Computed values

Q: What does r2SCAN meta-GGA give for LiLuCl4 (I41/a) (+2.4% biaxial strain in the (100) plane) (remark: doubtful)?
A: The hole eff. mass (directional harmonic avg.) is 1.138 m_0.